optB88-vdW predicts that Ge substituting for Si (3-fold site) in Hf3Ni2Si4 [C2/m] (1 in 12) (remark: doubtful: it includes the strain energy of another functional's geometry) has a substitution energy of 0.50 eV.

PBEsol gives a C atom occupying a N lattice site (next to 1 Al, 1 In and 4 Sc) in Sc₅In₂AlN₈ [C222] (1 in 16) a substitution energy of 3.80 eV.

PET-OMat-S (machine-learned potential) gives a Se atom occupying a Te lattice site in UAsTe [P4/nmm] (1 in 8) a substitution energy of -0.67 eV.

SCAN+rVV10 gives a Cd atom occupying an In lattice site (site 1 of 5) in In₇GaAs₇Sb [Cm] (1 in 14) (remark: doubtful: it includes the strain energy of another functional's geometry) a substitution energy of 0.77 eV.

r2SCAN+D3(BJ) gives a Br atom occupying a S lattice site (site 4 of 4) in Ta₂NbWS₈ [Pmm2] (1 in 32) a substitution energy of -0.11 eV.

SevenNet-0+D3(BJ) (machine-learned potential) predicts that P substituting for N in In4NAs3 [P-4m2] (1 in 4) has a substitution energy of -1.17 eV.

r2SCAN-L predicts that a Pt atom occupying a Co lattice site in CaRuCoSi₂ [I4̄m2] (1 in 5) (remark: doubtful: it includes the strain energy of another functional's geometry) has a substitution energy of -1.20 eV.

PBEsol gives Nb substituting for Si in C40 CrSi2 [P6222] (1 in 18) a substitution energy of 2.43 eV.